First-principles data

CsPr5Ru9Ir3Si10Sb2 in Pmm2 was studied in r2SCAN, where its heat of formation equals -0.85 eV/atom.